Simulation summary

crystal & space group & theory & magnetic moment per atom [μB per atom] \\
\hline
orthorhombic Cu2O5Yb2 & Pna21, no. 33 & DFT-r2SCAN & 0.00 \\
monoclinic Br8PaSn2 & C2/m, no. 12 & r²SCAN+rVV10 & 0.09 \\